DFT results

Compound & Symmetry & Case & Theory & Remark & Result \\
\hline
monoclinic GeSiN2O & Cm & uniaxial [010] strain of +1.5% & HSE06@PBE & - & computed energy gap 4.68 eV \\
CdSe & Fm-3m & started as rocksalt & WC & doubtful: it includes the strain energy of another functional's geometry & energy relative to wurtzite 82.68 meV/atom \\